Computed values

InAuCs2H6 (No. 8)
functional: PBEsol
bulk modulus B: 8 GPa